Relaxed structures from a DFT study of these cases:
- an O vacancy with added 2 H near the interface of amorphous La2O3 on amorphous SiO2
- an O vacancy near the interface of amorphous La2O3 on amorphous SiO2

They can include metastable forms and reference structures, such as a clean host or a free molecule. Learned potentials proposed many of the starting structures, and made any amorphous part.

A periodic cell (H2La36O123Si35), relaxed in r2SCAN:
196
Lattice="11 0 0 0 11 0 0 0 26.0342" pbc="T T T"
O 4.572 5.764 0
Si 1.366 3.896 0.05
La 4.878 10.444 0.089
O 5.735 8.09 0.275
O 0.978 8.204 0.343
La 1.328 0.873 0.475
O 7.405 10.844 0.606
O 9.972 0.439 0.813
La 8.732 2.995 0.775
O 2.737 3.348 0.803
O 0.131 3.297 0.91
La 10.331 6.45 0.893
O 2.99 10.449 1.104
La 2.819 7.007 1.379
O 6.088 3.244 1.513
O 8.775 4.978 2.177
La 7.238 8.959 2.428
O 5.354 10.534 2.431
O 9.512 8.29 2.541
O 0.911 6.096 2.566
La 6.433 5.311 2.738
O 8.585 2.039 2.835
O 1.294 0.953 2.924
O 4.076 5.682 2.91
La 10.034 0.026 3.277
La 2.654 3.777 3.298
La 6.337 1.513 3.379
O 2.734 8.28 3.375
La 3.095 10.602 3.502
O 6.361 7.475 3.984
O 4.051 2.19 4.076
La 9.563 3.882 4.236
La 0.184 7.567 4.187
O 7.893 10.258 4.319
O 6.919 4.063 4.514
O 0.928 3.616 4.844
La 3.99 7.101 4.936
O 0.369 9.843 4.851
O 10.056 1.605 5.026
O 3.508 4.872 5.556
O 10.007 5.796 5.594
O 6.314 1.429 5.71
La 1.176 1.456 5.798
O 1.792 7.322 6.035
La 7.359 8.543 6.013
O 2.96 10.706 6.039
La 5.267 3.449 6.108
La 8.418 1.001 6.474
La 1.377 5.098 6.7
O 5.207 8.161 6.838
La 1.266 9.358 7.07
O 8.73 3.164 7.455
O 7.297 10.27 7.588
O 10.608 0.161 7.68
O 1.458 2.781 7.703
La 8.777 5.636 7.712
O 8.904 7.958 7.656
La 4.796 10.531 7.7
O 6.199 4.999 8.027
O 4.962 2.014 8.241
O 10.876 5.226 8.55
O 2.795 9.624 8.664
O 2.857 5.43 8.801
La 4.742 6.841 8.986
La 10.526 2.812 9.15
La 6.969 3.002 9.136
La 9.242 9.8 9.084
La 3.137 3.009 9.317
O 5.188 9.194 9.79
O 8.737 1.345 9.857
O 8.579 4.553 10.052
La 1.074 6.079 10.386
O 10.977 8.463 10.397
O 1.137 3.655 10.67
O 2.619 1.183 10.785
La 2.764 9.79 10.916
O 3.105 7.277 11.082
O 6 6.579 11.173
O 8.422 9.79 11.316
O 6.61 2.843 11.477
O 4.088 3.841 11.536
La 6.281 8.927 11.66
La 7.89 5.242 12.049
La 8.449 1.178 12.101
Si 5.347 3.246 12.405
La 2.047 2.514 12.505
La 10.106 8.675 12.526
La 4.113 6.072 12.705
O 10.641 6.242 12.654
O 4.491 10.27 12.707
O 10.95 1.624 12.855
O 1.335 9.519 12.957
Si 5.532 0.44 13.226
O 4.71 1.944 13.192
O 1.918 4.985 13.154
O 8.735 3.373 13.279
O 5.825 4.501 13.31
O 7.99 7.515 13.364
Si 0.564 5.577 13.811
O 9.602 10.731 13.873
O 5.585 7.831 14.151
Si 10.64 0.888 14.269
Si 1.329 9.703 14.544
H 4.978 8.448 14.588
Si 9.431 3.493 14.714
O 10.726 4.481 14.67
Si 7.181 7.775 14.716
O 1.073 0.293 14.906
O 5.757 0.253 14.881
O 1.038 6.707 14.931
H 0.144 9.025 15.128
O 9.977 2.044 15.242
O 2.596 8.836 15.187
O 3.61 6.329 15.443
O 7.432 9.212 15.392
O 8.313 4.11 15.746
Si 2.294 7.317 15.72
O 7.405 6.617 15.813
Si 6.66 10.524 15.974
O 5.693 4.734 16.289
Si 7.281 5.13 16.446
O 7.779 0.48 16.646
Si 4.278 5.398 16.656
O 3.134 4.311 17.02
O 5.61 9.995 17.085
O 2.131 7.397 17.328
O 1.003 2.846 17.741
O 4.49 6.426 17.895
Si 8.294 1.144 18.015
O 7.661 5.164 18.031
O 9.903 1.321 18.096
O 7.585 2.581 18.247
Si 2.409 3.484 18.21
Si 3.321 7.422 18.445
O 3.45 2.323 18.625
Si 5.229 9.788 18.623
O 3.9 8.889 18.687
Si 10.78 2.513 18.759
Si 8.181 3.926 18.938
O 9.802 3.8 18.95
O 4.895 0.207 19.329
O 7.875 0.238 19.267
O 6.487 9.05 19.361
O 1.976 4.429 19.464
Si 3.809 1.287 19.813
O 2.758 6.877 19.826
Si 7.647 9.907 20.11
O 0.384 2.107 20.213
O 2.476 0.51 20.291
O 9.076 9.176 20.321
O 7.644 4.052 20.452
Si 2.502 5.479 20.573
O 4.427 2.181 21.019
Si 1.138 0.969 21.096
O 3.89 4.844 21.102
O 0.347 8.147 21.25
O 0.104 10.748 21.198
Si 10.301 9.37 21.387
O 6.986 10.347 21.511
O 1.503 5.871 21.797
Si 4.414 3.543 21.887
Si 7.464 3.795 22.028
O 2.893 8.036 22.246
Si 1.366 7.432 22.292
O 5.888 3.864 22.424
O 1.653 1.532 22.521
O 7.992 2.32 22.486
O 8.183 4.975 22.84
O 9.609 9.401 22.834
Si 6.332 10.127 22.938
O 4.787 9.665 23.008
O 3.49 3.34 23.202
Si 3.908 8.361 23.442
O 6.335 0.555 23.708
Si 2.457 2.181 23.775
O 4.942 7.19 23.832
O 0.867 7.746 23.791
O 7.188 9.029 23.758
Si 7.56 1.64 23.908
O 9.007 7.12 24.039
Si 8.767 8.697 23.989
Si 8.339 5.656 24.296
O 8.8 0.815 24.561
O 1.345 2.967 24.676
O 0.971 10.341 24.739
O 3.375 1.321 24.788
O 3.083 8.705 24.813
O 7.044 2.747 24.926
O 6.897 5.936 25.022
Si 1.37 8.835 24.958
O 9.264 4.883 25.316
Si 5.554 6.819 25.316
O 9.167 9.289 25.437
La 4.881 3.482 25.685
O 1.381 5.47 25.896
Si 8.834 10.831 25.9

A periodic cell (H2La36O123Si35, charge +4), relaxed in r2SCAN:
196
Lattice="11 0 0 0 11 0 0 0 26.0342" pbc="T T T"
La 1.192 0.743 0.24
O 5.901 8.109 0.247
O 4.794 5.754 0.375
O 0.93 7.964 0.373
O 7.314 10.844 0.502
La 10.351 6.086 0.641
La 8.585 2.843 0.729
O 2.76 3.292 0.682
O 9.863 0.377 0.842
O 0.107 3.327 0.817
O 2.956 10.478 0.996
La 2.734 6.726 1.428
O 6.049 3.17 1.512
O 8.69 4.954 2.083
La 7.156 9.036 2.345
O 5.333 10.524 2.425
O 0.764 5.914 2.54
O 1.22 1.014 2.686
La 6.334 5.226 2.72
O 8.568 2.045 2.874
O 9.422 8.768 3.045
La 2.459 3.303 3.103
La 2.973 10.582 3.25
O 2.652 8.161 3.26
La 10.01 0.159 3.362
O 3.995 5.357 3.393
La 6.217 1.481 3.518
O 3.827 1.755 3.965
O 6.327 7.514 3.95
La 0.23 7.634 4.008
La 9.631 3.946 4.087
O 7.691 10.589 4.476
O 7.004 3.979 4.572
O 1.097 3.505 4.936
La 4.027 7.208 4.935
O 0.726 10.105 5.103
O 10.024 1.742 5.176
O 10.106 5.791 5.557
O 1.733 7.353 5.848
La 7.439 8.81 5.888
O 5.928 1.509 6.021
La 1.045 1.337 6.207
La 5.505 3.853 6.356
La 8.235 1.372 6.518
La 1.411 5.11 6.565
O 3.825 5.493 6.749
O 5.194 8.641 6.673
La 0.939 8.938 7.229
O 9.355 8.355 7.475
O 8.52 3.431 7.699
La 8.952 5.955 7.663
O 7.351 10.475 7.669
La 4.978 10.864 7.7
O 10.333 0.774 7.929
O 1.52 2.976 7.869
O 2.515 10.658 7.912
O 6.489 5.442 7.975
O 0.071 5.43 8.488
O 5.158 2.543 8.551
La 4.617 6.969 8.679
O 2.284 7.772 8.89
La 10.423 2.995 9.179
La 9.17 10.173 9.168
La 3.135 3.159 9.494
La 6.976 3.638 9.52
O 4.825 9.439 9.807
O 8.815 5.061 10.146
O 3.436 5.431 10.134
O 8.56 1.806 10.241
La 2.421 9.784 10.261
La 1.188 6.269 10.374
O 0.051 9.05 10.37
O 1.062 3.66 10.771
O 2.764 1.193 11.027
O 6.069 6.72 11.047
H 3.644 1.059 11.409
O 8.284 10.037 11.414
La 6.175 8.896 11.655
O 3.062 7.791 11.766
O 3.983 3.438 12.079
O 6.599 3.583 12.17
La 8.323 5.562 12.199
O 5.524 1.103 12.333
La 8.375 1.286 12.353
La 4.282 5.941 12.466
H 2.584 8.313 12.455
O 10.676 6.51 12.61
La 10.23 9.012 12.595
O 10.9 1.204 12.716
La 1.622 2.82 12.705
Si 5.313 2.777 12.654
O 1.669 9.668 12.871
O 9.211 3.509 13.104
O 1.893 5.211 13.079
O 8.176 7.809 13.213
Si 0.605 5.876 13.799
O 5.714 7.62 13.782
O 3.701 0.054 13.981
Si 5.106 0.796 13.96
Si 2.295 10.216 14.238
O 9.605 10.67 14.223
Si 10.755 0.772 14.308
O 5.056 2.405 14.262
O 6.402 0.049 14.537
Si 7.165 7.679 14.498
Si 9.655 3.589 14.653
O 10.805 4.757 14.694
O 1.054 7.074 14.81
O 1.239 0.309 14.864
O 10.35 2.174 15.077
O 2.748 8.992 15.197
O 7.62 6.32 15.287
O 3.582 6.35 15.286
O 8.329 3.889 15.551
Si 2.393 7.472 15.636
O 7.392 8.883 15.556
O 5.705 4.771 15.979
Si 6.854 10.331 15.973
Si 7.323 5.009 16.203
Si 4.283 5.394 16.469
O 7.931 0.231 16.747
O 3.184 4.256 16.82
O 5.483 10.246 16.82
O 2.218 7.44 17.236
O 1.039 2.843 17.632
O 4.537 6.364 17.74
O 7.667 5.065 17.789
O 9.984 1.284 18.028
Si 8.382 1.064 18.065
O 7.631 2.499 18.114
Si 2.456 3.492 18.064
Si 3.425 7.406 18.339
Si 5.273 9.872 18.392
O 3.48 2.335 18.529
O 4.044 8.863 18.519
Si 10.833 2.51 18.673
O 9.818 3.778 18.814
Si 8.195 3.873 18.784
O 6.666 9.188 18.905
O 4.92 0.22 19.204
O 2.036 4.503 19.262
O 8.005 0.326 19.444
Si 3.801 1.266 19.7
O 2.903 6.898 19.754
Si 7.673 9.854 19.999
O 2.464 0.465 20.143
O 0.429 2.118 20.136
O 7.654 4.012 20.306
O 9.085 9.116 20.297
Si 2.55 5.481 20.437
Si 1.146 0.927 20.982
O 4.386 2.116 20.955
O 3.884 4.783 21.018
O 0.073 10.74 21.149
O 0.417 8.151 21.236
Si 10.321 9.33 21.35
O 6.758 9.951 21.329
O 1.513 5.827 21.643
Si 4.415 3.489 21.796
Si 7.47 3.769 21.889
Si 1.385 7.341 22.247
O 5.901 3.799 22.308
O 2.929 7.909 22.304
O 1.705 1.445 22.42
O 8.027 2.324 22.428
O 8.134 4.996 22.706
O 9.65 9.273 22.821
Si 6.341 9.899 22.855
O 3.529 3.29 23.158
O 4.809 9.492 23.226
O 6.46 0.376 23.514
Si 3.892 8.178 23.548
O 7.228 8.807 23.647
Si 2.505 2.096 23.658
Si 7.572 1.551 23.789
O 0.87 7.535 23.776
O 4.856 6.965 24.004
Si 8.8 8.572 23.971
Si 8.309 5.532 24.211
O 9.057 6.992 24.187
O 8.828 0.811 24.54
O 1.35 2.827 24.584
O 3.394 1.216 24.685
O 0.883 10.088 24.746
O 6.927 2.561 24.855
O 3.039 8.529 24.906
O 6.89 5.784 25.009
Si 1.332 8.593 24.974
O 9.198 4.615 25.158
Si 5.641 6.758 25.434
O 9.102 9.242 25.42
La 4.917 3.492 25.582
O 1.441 5.356 25.752
Si 8.773 10.786 25.847
Si 1.381 3.776 25.949
La 4.847 10.453 25.949

A periodic cell (H2La36O123Si35, charge +4), relaxed in r2SCAN:
196
Lattice="11 0 0 0 11 0 0 0 26.0342" pbc="T T T"
La 1.195 0.751 0.227
O 5.907 8.111 0.244
O 4.798 5.762 0.365
O 0.923 7.977 0.355
O 7.313 10.862 0.476
La 10.379 6.077 0.62
La 8.584 2.86 0.711
O 2.77 3.269 0.66
O 9.86 0.411 0.817
O 0.118 3.359 0.785
O 2.94 10.469 0.991
La 2.75 6.773 1.412
O 6.066 3.192 1.496
O 8.702 4.976 2.055
La 7.168 9.07 2.337
O 5.329 10.558 2.402
O 0.788 5.941 2.519
O 1.22 1.051 2.657
La 6.342 5.265 2.7
O 8.567 2.073 2.853
O 9.428 8.815 3.031
La 2.456 3.352 3.078
O 2.659 8.201 3.237
La 2.962 10.622 3.249
La 10.013 0.197 3.347
O 4.005 5.397 3.362
La 6.216 1.514 3.504
O 6.342 7.546 3.932
O 3.817 1.803 3.957
La 0.24 7.678 3.982
La 9.629 3.982 4.07
O 6.996 4.013 4.543
O 7.688 10.621 4.454
O 1.078 3.557 4.891
La 4.039 7.257 4.91
O 0.758 10.158 5.053
O 10.018 1.782 5.155
O 10.098 5.856 5.505
O 1.738 7.414 5.821
La 7.444 8.859 5.878
O 5.934 1.544 5.987
La 1.052 1.385 6.166
La 5.48 3.894 6.316
La 8.234 1.42 6.507
La 1.413 5.165 6.526
O 5.193 8.703 6.636
O 3.819 5.556 6.695
La 0.98 8.999 7.221
O 9.38 8.415 7.469
La 8.95 6.024 7.604
O 8.51 3.501 7.654
O 7.366 10.516 7.653
La 4.989 10.914 7.674
O 1.498 3.041 7.8
O 10.34 0.802 7.888
O 6.473 5.505 7.924
O 2.545 10.749 7.88
O 0.049 5.512 8.418
O 5.163 2.598 8.498
La 4.568 7.029 8.65
O 2.277 7.85 8.856
La 10.428 3.066 9.101
La 9.198 10.218 9.15
La 3.101 3.1 9.469
La 6.945 3.745 9.461
O 4.83 9.482 9.784
O 8.808 5.126 10.128
O 3.41 5.486 10.115
O 8.565 1.841 10.173
La 1.174 6.341 10.328
La 2.429 10.01 10.282
O 0.068 9.15 10.425
O 0.972 3.838 10.69
O 2.401 1.325 10.851
O 6.05 6.711 11.017
O 8.287 10.079 11.426
La 6.16 8.899 11.606
O 3.037 7.877 11.773
O 3.999 3.425 11.967
O 6.63 3.478 12.089
La 8.303 1.344 12.237
La 8.352 5.558 12.183
O 5.515 1.039 12.358
La 4.229 5.932 12.385
La 1.586 2.709 12.468
H 2.568 8.344 12.49
Si 5.294 2.733 12.562
O 10.688 6.525 12.622
La 10.213 9.047 12.612
O 10.824 1.065 12.828
O 1.642 9.809 13.021
O 9.275 3.473 13.083
O 1.901 5.161 13.074
O 8.156 7.803 13.188
O 5.677 7.66 13.747
Si 0.626 5.848 13.782
Si 5.128 0.842 13.991
O 3.704 0.132 14.188
O 5.05 2.46 14.199
Si 2.39 10.191 14.346
Si 10.615 0.753 14.397
Si 7.128 7.684 14.461
O 9.668 10.509 14.484
O 6.411 0.11 14.601
Si 9.662 3.596 14.642
O 10.791 4.772 14.713
O 1.1 7.054 14.793
O 1.238 0.329 15.096
O 10.311 2.165 15.152
O 3.609 6.319 15.315
O 7.563 6.319 15.257
O 2.778 8.969 15.301
O 8.311 3.891 15.497
O 7.364 8.877 15.532
Si 2.41 7.413 15.665
H 1.397 0.714 15.979
O 5.712 4.718 16.015
Si 6.846 10.316 15.992
Si 7.324 5.005 16.181
Si 4.294 5.345 16.487
O 7.926 0.185 16.795
O 3.186 4.206 16.825
O 5.471 10.208 16.833
O 2.217 7.382 17.262
O 1.103 2.694 17.625
O 7.724 5.057 17.757
O 4.535 6.299 17.773
O 10.004 1.223 18.041
Si 8.391 1.034 18.09
O 7.674 2.486 18.111
Si 2.478 3.444 18.076
Si 3.428 7.349 18.362
Si 5.283 9.821 18.403
O 4.059 8.803 18.538
O 3.529 2.319 18.559
Si 10.86 2.455 18.671
O 9.878 3.75 18.747
Si 8.252 3.869 18.753
O 6.691 9.159 18.899
O 4.925 0.166 19.216
O 1.983 4.46 19.24
O 8.003 0.317 19.477
Si 3.828 1.226 19.721
O 2.884 6.845 19.767
Si 7.685 9.829 20.004
O 2.467 0.445 20.127
O 0.433 2.094 20.146
O 7.74 4.026 20.28
O 9.105 9.101 20.282
Si 2.512 5.425 20.433
Si 1.161 0.903 20.99
O 4.42 2.052 20.983
O 3.842 4.698 20.976
O 0.422 8.124 21.229
O 0.093 10.715 21.152
Si 10.331 9.307 21.348
O 6.76 9.9 21.325
O 1.497 5.791 21.65
Si 4.436 3.452 21.782
Si 7.503 3.785 21.859
O 5.924 3.823 22.23
Si 1.387 7.315 22.246
O 2.933 7.877 22.297
O 1.737 1.434 22.41
O 8.043 2.338 22.404
O 8.143 5.016 22.687
O 9.645 9.262 22.809
Si 6.337 9.9 22.851
O 3.576 3.264 23.16
O 4.802 9.493 23.208
O 6.458 0.393 23.465
Si 3.894 8.174 23.539
Si 2.53 2.085 23.656
O 7.225 8.828 23.668
Si 7.572 1.562 23.76
O 0.867 7.529 23.768
O 4.869 6.971 23.994
Si 8.799 8.581 23.976
Si 8.312 5.538 24.2
O 9.053 7.002 24.189
O 8.825 0.814 24.507
O 1.371 2.834 24.557
O 3.399 1.195 24.685
O 0.89 10.095 24.716
O 6.926 2.574 24.821
O 3.037 8.524 24.893
O 6.893 5.781 24.999
Si 1.33 8.6 24.957
O 9.208 4.615 25.131
Si 5.649 6.764 25.427
O 9.116 9.259 25.415
La 4.927 3.503 25.586
O 1.488 5.363 25.731
Si 8.773 10.806 25.827
Si 1.405 3.784 25.925
La 4.84 10.457 25.958

A periodic cell (H2La36O123Si35, charge +4), relaxed in r2SCAN:
196
Lattice="11 0 0 0 11 0 0 0 26.0342" pbc="T T T"
O 0.782 8.063 0.2
O 5.834 8.173 0.232
La 1.259 0.706 0.266
O 4.727 5.833 0.468
O 7.357 10.839 0.521
La 10.38 6.079 0.632
La 8.624 2.827 0.714
O 2.754 3.219 0.71
O 9.911 0.403 0.782
O 0.095 3.413 0.83
O 2.929 10.22 1.007
La 2.685 7.15 1.201
O 5.931 3.205 1.609
O 8.737 4.937 2.08
O 0.896 6.145 2.416
La 7.186 9.04 2.373
O 5.333 10.579 2.379
O 1.289 0.972 2.657
O 8.568 2.011 2.832
La 6.476 5.213 2.854
O 9.454 8.716 2.949
La 2.71 3.324 3.136
La 10.055 0.098 3.304
O 2.894 8.11 3.279
La 2.995 10.528 3.293
La 6.266 1.45 3.525
O 6.352 7.5 3.943
O 3.816 1.661 4.095
La 9.716 3.878 4.053
La 0.241 7.628 4.053
O 4.384 4.962 4.202
O 7.71 10.538 4.411
O 7.271 4.026 4.621
O 1.176 3.528 4.77
O 0.716 9.981 4.896
La 4.13 7.211 5.009
O 10.129 1.682 5.093
O 10.198 5.798 5.463
O 1.87 7.346 5.876
La 1.242 1.329 6.013
O 6.09 1.603 5.97
La 7.465 8.782 5.955
La 5.49 3.884 6.217
La 8.356 1.312 6.458
La 1.444 5.092 6.477
O 5.27 8.491 6.715
La 1.12 9.063 7.194
O 2.709 10.732 7.21
O 3.71 5.196 7.351
O 9.331 8.286 7.482
O 8.726 3.357 7.63
La 8.983 5.889 7.577
O 7.415 10.472 7.629
O 1.553 2.929 7.707
La 4.998 10.963 7.738
O 10.514 0.552 7.871
O 6.578 5.358 7.869
O 0.137 5.407 8.394
O 5.174 2.441 8.559
La 4.615 7.017 8.778
O 2.314 7.98 8.966
La 10.574 2.853 9.052
La 3.229 3.517 9.24
La 9.219 10.086 9.159
La 7.09 3.529 9.35
O 4.881 9.584 9.736
O 8.7 1.696 10.119
O 8.848 5.061 10.066
O 3.296 5.705 10.28
La 1.005 6.336 10.282
O 0.049 8.891 10.517
O 1.109 3.741 10.62
La 2.514 9.676 10.611
O 2.772 1.225 10.746
H 3.719 1.164 10.93
O 6.131 6.717 11.036
O 8.328 10.055 11.441
La 6.081 8.913 11.663
O 4.096 3.501 11.77
O 6.725 3.357 11.934
O 3.699 8.261 11.936
La 8.238 5.555 12.082
La 8.372 1.304 12.238
O 5.442 1.036 12.279
Si 5.333 2.757 12.42
La 1.797 2.875 12.466
La 4.171 6.169 12.502
O 10.635 6.475 12.579
La 10.154 8.974 12.661
O 0.037 1.376 12.816
O 1.495 9.888 12.994
O 1.864 5.212 13.091
O 9.134 3.525 13.152
O 8.186 7.735 13.258
Si 0.559 5.873 13.78
Si 5.036 0.906 13.915
O 5.73 7.572 13.864
O 3.591 0.224 14.11
O 4.988 2.538 14.053
O 9.562 10.808 14.183
Si 10.663 0.929 14.314
Si 2.32 10.213 14.283
Si 7.176 7.69 14.543
O 6.293 0.19 14.589
Si 9.602 3.659 14.681
O 10.754 4.817 14.733
O 1.032 7.115 14.756
O 1.152 0.313 15.107
O 10.298 2.249 15.188
O 2.738 9.008 15.246
O 3.533 6.342 15.3
O 7.623 6.447 15.495
O 7.401 9.011 15.464
O 8.297 3.966 15.602
Si 2.35 7.462 15.631
H 1.288 0.64 16.016
O 5.699 4.796 16.01
Si 6.794 10.398 15.959
Si 7.307 5.075 16.278
Si 4.258 5.381 16.465
O 7.874 0.283 16.75
O 3.177 4.21 16.799
O 5.446 10.223 16.832
O 2.157 7.441 17.23
O 1.063 2.713 17.616
O 4.474 6.343 17.747
O 7.645 5.094 17.867
Si 2.449 3.453 18.046
Si 8.344 1.08 18.076
O 9.959 1.256 18.051
O 7.628 2.527 18.145
Si 3.367 7.389 18.334
Si 5.237 9.842 18.399
O 3.996 8.842 18.52
O 3.487 2.327 18.554
Si 10.824 2.487 18.673
O 9.841 3.78 18.77
Si 8.214 3.892 18.809
O 6.627 9.163 18.919
O 4.879 0.185 19.219
O 1.956 4.484 19.195
O 7.94 0.333 19.439
Si 3.78 1.244 19.726
O 2.84 6.86 19.737
Si 7.64 9.854 19.99
O 2.421 0.463 20.144
O 0.408 2.131 20.147
O 9.07 9.136 20.239
O 7.72 4.022 20.342
Si 2.458 5.439 20.398
Si 1.117 0.939 21.005
O 4.366 2.073 20.99
O 3.755 4.705 21.006
O 0.424 8.196 21.124
O 0.026 10.769 21.167
Si 10.295 9.338 21.305
O 6.755 9.952 21.337
O 1.402 5.814 21.576
Si 4.367 3.463 21.807
Si 7.434 3.791 21.907
Si 1.344 7.345 22.148
O 5.852 3.852 22.25
O 2.914 7.833 22.252
O 1.697 1.466 22.427
O 7.948 2.339 22.46
O 8.061 5.019 22.747
O 9.604 9.211 22.76
Si 6.303 9.888 22.853
O 3.541 3.254 23.203
O 4.77 9.455 23.177
O 6.405 0.36 23.53
Si 3.848 8.15 23.51
O 0.777 7.586 23.648
Si 2.49 2.078 23.694
O 7.191 8.802 23.653
Si 7.499 1.554 23.812
O 4.795 6.952 24.045
Si 8.767 8.565 23.951
O 9.002 6.991 24.226
Si 8.245 5.541 24.254
O 8.785 0.838 24.527
O 1.348 2.822 24.62
O 0.861 10.192 24.597
O 3.356 1.167 24.717
O 2.931 8.525 24.814
Si 1.227 8.678 24.807
O 6.848 2.542 24.897
O 6.828 5.789 25.073
O 9.144 4.61 25.171
O 9.118 9.27 25.365
Si 5.586 6.787 25.48
La 4.894 3.57 25.652
O 1.524 5.365 25.747
Si 8.793 10.799 25.823
Si 1.404 3.791 25.98
La 4.874 10.482 25.987

A periodic cell (H2La36O123Si35, charge +4), relaxed in r2SCAN:
196
Lattice="11 0 0 0 11 0 0 0 26.0342" pbc="T T T"
La 1.178 0.737 0.237
O 5.878 8.115 0.242
O 4.77 5.761 0.367
O 0.912 7.965 0.363
O 7.292 10.86 0.471
La 10.371 6.06 0.638
La 8.566 2.846 0.721
O 2.754 3.233 0.653
O 9.839 0.396 0.825
O 0.103 3.341 0.784
O 2.922 10.446 0.997
La 2.731 6.767 1.43
O 6.045 3.191 1.497
O 8.696 4.962 2.059
La 7.156 9.071 2.344
O 5.313 10.553 2.405
O 0.774 5.936 2.536
O 1.209 1.034 2.665
La 6.341 5.265 2.702
O 8.552 2.067 2.863
La 2.464 3.334 3.079
O 9.409 8.792 3.062
O 2.647 8.187 3.259
La 2.951 10.605 3.255
La 10.004 0.182 3.362
O 3.999 5.379 3.377
La 6.204 1.507 3.514
O 6.325 7.535 3.916
O 3.805 1.773 3.959
La 0.231 7.675 4.022
La 9.626 3.971 4.076
O 7.666 10.614 4.448
O 7.032 4.051 4.55
O 1.101 3.541 4.899
La 4.039 7.246 4.92
O 0.704 10.125 5.049
O 10.029 1.775 5.16
O 10.119 5.828 5.535
O 1.749 7.409 5.864
La 7.453 8.837 5.878
O 5.958 1.594 5.981
La 1.081 1.369 6.168
La 5.545 3.913 6.344
La 8.24 1.403 6.505
La 1.429 5.146 6.52
O 5.202 8.647 6.634
O 3.839 5.545 6.741
La 1.001 9.034 7.242
O 9.365 8.38 7.479
La 8.967 6.004 7.634
O 7.386 10.497 7.615
O 8.506 3.478 7.676
O 2.556 10.746 7.691
La 4.959 10.877 7.666
O 1.525 3.018 7.827
O 10.355 0.783 7.914
O 6.51 5.524 7.963
O 0.101 5.471 8.445
O 5.183 2.648 8.533
La 4.585 7.002 8.645
O 2.291 7.844 8.933
La 10.416 3.01 9.122
La 9.176 10.189 9.148
La 3.139 3.183 9.452
La 6.984 3.737 9.518
O 4.928 9.538 9.666
O 8.907 5.09 10.12
O 3.372 5.46 10.067
O 8.579 1.857 10.211
La 1.111 6.279 10.312
O 0.062 9.037 10.417
La 2.528 9.662 10.466
O 1.038 3.704 10.738
O 2.748 1.185 11.02
O 6.262 6.592 11.101
H 3.654 1.105 11.355
O 8.304 10.101 11.411
La 6.113 8.844 11.585
O 3.739 8.046 11.659
O 4.002 3.467 12.005
O 6.658 3.491 12.17
La 8.319 5.596 12.162
O 5.465 1.088 12.327
La 8.365 1.334 12.31
La 4.259 6.08 12.416
Si 5.301 2.789 12.614
La 1.613 2.883 12.643
O 10.671 6.599 12.617
La 10.177 9.083 12.584
O 10.988 1.178 12.742
O 1.651 9.567 12.93
O 9.302 3.539 13.093
O 1.888 5.302 13.051
O 8.177 7.821 13.219
Si 0.604 5.956 13.775
Si 5.064 0.825 13.941
O 5.708 7.66 13.857
O 3.65 0.08 14.054
O 5.006 2.432 14.229
Si 2.249 10.254 14.199
O 9.52 10.802 14.249
Si 10.745 0.815 14.328
Si 7.179 7.694 14.504
O 6.315 0.05 14.568
Si 9.717 3.646 14.643
O 10.819 4.866 14.716
O 1.115 7.157 14.805
O 1.176 0.208 14.949
O 10.475 2.26 15.075
O 3.618 6.301 15.339
O 7.628 6.339 15.312
O 2.897 9 15.281
O 8.38 3.904 15.545
O 7.438 8.907 15.558
Si 2.425 7.36 15.689
H 3.704 9.313 15.762
O 5.75 4.73 16.032
Si 6.781 10.299 15.965
Si 7.373 5.015 16.21
Si 4.329 5.324 16.519
O 5.354 10.042 16.746
O 7.735 0.244 16.828
O 3.192 4.221 16.848
O 2.249 7.441 17.271
O 1.038 2.772 17.607
O 7.727 5.082 17.793
O 4.546 6.31 17.788
O 9.918 1.256 17.98
Si 8.312 1.07 18.098
Si 2.429 3.45 18.073
O 7.599 2.52 18.158
Si 3.44 7.338 18.408
Si 5.265 9.81 18.38
O 3.47 2.32 18.557
Si 10.817 2.445 18.638
O 4.051 8.797 18.603
O 9.839 3.738 18.803
Si 8.221 3.886 18.796
O 6.696 9.194 18.843
O 4.921 0.2 19.11
O 1.961 4.468 19.25
O 7.992 0.331 19.493
Si 3.816 1.224 19.694
O 2.87 6.825 19.788
Si 7.671 9.834 19.992
O 2.489 0.408 20.134
O 0.423 2.027 20.087
O 7.694 4.059 20.312
O 9.083 9.094 20.275
Si 2.498 5.4 20.456
Si 1.157 0.868 20.963
O 4.438 2.036 20.952
O 3.835 4.673 20.978
O 0.102 10.67 21.134
O 0.387 8.079 21.231
Si 10.314 9.281 21.342
O 6.713 9.863 21.291
O 1.491 5.768 21.675
Si 4.425 3.421 21.782
Si 7.478 3.79 21.887
O 5.9 3.803 22.264
Si 1.365 7.296 22.259
O 2.907 7.872 22.299
O 1.705 1.425 22.387
O 8.037 2.345 22.416
O 8.112 5.024 22.711
O 9.629 9.252 22.803
Si 6.32 9.884 22.831
O 3.553 3.224 23.146
O 4.785 9.484 23.198
O 6.46 0.38 23.431
Si 3.874 8.17 23.538
Si 2.497 2.055 23.646
O 7.211 8.813 23.646
Si 7.56 1.552 23.76
O 0.848 7.516 23.778
O 4.848 6.966 23.994
Si 8.782 8.574 23.974
Si 8.292 5.54 24.222
O 9.04 6.998 24.202
O 8.812 0.81 24.51
O 1.349 2.818 24.55
O 3.36 1.156 24.671
O 0.861 10.082 24.723
O 6.897 2.549 24.826
O 3.018 8.524 24.89
O 6.873 5.785 25.019
Si 1.312 8.591 24.965
O 9.184 4.608 25.146
Si 5.622 6.764 25.432
O 9.091 9.255 25.411
La 4.909 3.502 25.587
O 1.482 5.343 25.743
Si 8.754 10.8 25.829
Si 1.39 3.763 25.923
La 4.82 10.45 25.961
